{"formula": "AgCoCu4", "sg": "P4mm", "xc": "HSE06", "theoretical band gap [eV]": 0.00}
{"formula": "AgCu2GaSc4", "sg": "R-3m", "xc": "HSE06", "theoretical band gap [eV]": 0.00}
{"formula": "SrSiSO2", "sg": "P4/mmm", "xc": "HSE06", "theoretical band gap [eV]": 0.23}
{"formula": "Fe3Ga", "case": "film, in (10-10) orientation,, about 13 Å thick", "xc": "r2SCAN", "theoretical band gap [eV]": 0.00}